Simulation summary

1. Bi2SbTe3 (space group P3m1, no. 156), neutral missing antimony atom (VSb) (site 2 of 2), 36 atoms/cell: PBE+D3(BJ) theoretical HOMO-LUMO gap 0.000 eV
2. In2AlAs2Sb (space group Imm2, no. 44), tellurium-on-arsenic substitution (TeAs) (next to 2 Al and 2 In), with 25% tellurium: rev-vdW-DF2 theoretical HOMO-LUMO gap 0.000 eV
3. MgZn3O4 (space group P-4m2), N substituting for O (next to 4 Zn), 1 in 16: B3LYP theoretical HOMO-LUMO gap 0.000 eV
4. ordered W0.5Mo0.5Te2 (space group P-6m2, no. 187), indium-on-molybdenum substitution (InMo), site fraction 1/4: HSE06 (remark: doubtful: the step to a band edge, which was taken from another method's bands, may not hold here) theoretical HOMO-LUMO gap 0.000 eV
5. ordered Ge0.5Si2.5N4 (space group F-43m, no. 216), neutral missing nitrogen atom (VN) (next to 4 Si), 28 atoms/cell: HSE06 theoretical HOMO-LUMO gap 0.000 eV
6. GeSi3 (space group R3), neutral Ge interstitial, 24-atom cell: PBE theoretical HOMO-LUMO gap 0.000 eV
7. SnGeSb2Te5 (space group Cm, no. 8), bromine-on-tellurium substitution (BrTe) (site 2 of 5), site fraction 1/20: PBE theoretical HOMO-LUMO gap 0.000 eV
8. cubic Li3Bi (space group Fm-3m, no. 225), calcium-on-lithium substitution (CaLi) (next to 4 Bi and 4 Li), site fraction 1/24: PBE+D3(BJ) theoretical HOMO-LUMO gap 0.000 eV
9. beta-Ga2Se3 (space group Cc, no. 9), germanium-on-gallium substitution (GeGa) (site 1 of 2), with 8.33% germanium: PBE0 theoretical HOMO-LUMO gap 1.191 eV, total spin magnetic moment of the cell 1 μB, largest on-site spin moment 0.159 μB
10. In3NPAs (space group P3m1, no. 156): r2SCAN+D3(BJ) theoretical HOMO-LUMO gap 0.000 eV
11. SnGe4Si (space group P1), As substituting for Sn, 1 in 6: PBE+D3 theoretical HOMO-LUMO gap 0.000 eV
12. shandite-type Co3Sn2S2: r²SCAN (remark: doubtful: the moment doesn't fit the electron count, so bands are partly filled on this k-mesh) theoretical HOMO-LUMO gap 0.000 eV
13. ordered MoSSe0.75Te0.25 (space group P3m1, no. 156), bismuth-on-molybdenum substitution (BiMo) (site 1 of 4), site fraction 1/12: PBEsol theoretical HOMO-LUMO gap 0.000 eV
14. ordered Ge0.8Si0.2 (space group I-4m2, no. 119), neutral missing germanium atom (VGe) (site 2 of 5), 50 atoms/cell: LDA theoretical HOMO-LUMO gap 0.000 eV
15. ordered In0.75Ga0.25P0.5As0.5 (space group P1, no. 1): LDA theoretical HOMO-LUMO gap 0.033 eV
16. Ge2Si (space group Pm), Ga substituting for Si (site 2 of 4), 1 in 8: rVV10 theoretical HOMO-LUMO gap 0.000 eV
17. MgIn2Se4 (space group R-3m), Ag substituting for Mg, 1 in 4: rev-vdW-DF2 (remark: doubtful: the moment doesn't fit the electron count, so bands are partly filled on this k-mesh) theoretical HOMO-LUMO gap 0.000 eV
18. Ga2AsBi (space group P-4m2, no. 115), neutral missing arsenic atom (VAs), 32 atoms/cell: PBE theoretical HOMO-LUMO gap 0.000 eV
19. ordered Zr0.5Ti0.5SSe (space group P3m1, no. 156): PBE+D3(BJ) theoretical HOMO-LUMO gap 0.000 eV
20. Si3CGe2 (space group P3m1), Sb substituting for Si (site 5 of 6), 5.56% Sb: HSE03 (remark: doubtful: the step to a band edge, which was taken from another method's bands, may not hold here) theoretical HOMO-LUMO gap 0.000 eV
21. SnGeSi14 (space group P-42m), neutral Si vacancy (site 5 of 5), 32-atom cell: LDA theoretical HOMO-LUMO gap 0.000 eV
22. ScBiAl2O6 (space group R3, no. 146), germanium-on-bismuth substitution (GeBi), site fraction 1/4: PBEsol0 theoretical HOMO-LUMO gap 2.244 eV, total spin magnetic moment of the cell 1 μB, largest on-site spin moment 0.335 μB
23. Se (space group P3_121, no. 152), substitutional antimony (SbSe), -0.8% (0001) epitaxial strain, dopant fraction 1/27: PBE theoretical HOMO-LUMO gap 0.000 eV
24. ordered In0.25Ga0.75Sb (space group Amm2, no. 38), neutral missing antimony atom (VSb) (next to 4 Ga), 32 atoms/cell: RPBE theoretical HOMO-LUMO gap 0.000 eV
25. hexagonal-diamond Ge, neutral oxygen in an interstitial position (O_i), 36 atoms/cell: HSE06 theoretical HOMO-LUMO gap 0.137 eV
26. SnPtS2Se2 (space group P3m1, no. 156), niobium-on-tin substitution (NbSn), site fraction 1/4: r2SCAN+D3(BJ) (remark: doubtful: the moment doesn't fit the electron count, so bands are partly filled on this k-mesh) theoretical HOMO-LUMO gap 0.000 eV
27. ordered W0.25Mo0.75SSe (space group P3m1, no. 156), phosphorus-on-selenium substitution (PSe) (site 4 of 4), with 8.33% phosphorus: PBEsol theoretical HOMO-LUMO gap 0.000 eV
28. CdMnO2 (space group C2/m, no. 12): PBE theoretical HOMO-LUMO gap 0.000 eV
29. ordered GaP0.5As0.25Sb0.25 (space group R3m, no. 160): PBEsol theoretical HOMO-LUMO gap 0.000 eV
30. In5GaAlN7 (space group Cm, no. 8): PBE theoretical HOMO-LUMO gap 0.000 eV
31. AgCuO (space group Cmme, no. 67), neutral silver on the copper site (AgCu), 24 atoms/cell: PBEsol+D3 theoretical HOMO-LUMO gap 0.155 eV
32. TiSiC2 (space group R3m, no. 160), niobium-on-titanium substitution (NbTi), site fraction 1/7: PBE0 theoretical HOMO-LUMO gap 0.000 eV, total spin magnetic moment of the cell 1 μB, largest on-site spin moment 0.121 μB